First-principles data

zinc-blende MgSe (F-43m) / r2SCAN+rVV10 / volume: 26.1 Å³/atom
CaPt4In6 (I-42m) / DFT-r2SCAN / volume: 22.2 Å³/atom
CuC6O4N6H4 (P21/c) / r2SCAN+rVV10 / volume: 9.9 Å³/atom
Sr3AlGe2 (C2/m) / DFT-r2SCAN / volume: 31.7 Å³/atom
NaZr3Te6 (P-3m1) / rev-vdW-DF2 / volume: 29.1 Å³/atom
Be2PN3 (Cmc21) / DFT-HSE06 / volume: 7.8 Å³/atom
Hf15RhC8N8 (P1) / DFT-r2SCAN / volume: 12.1 Å³/atom
Y4Ni3Zn (Pmm2) / DFT-r2SCAN / volume: 20.8 Å³/atom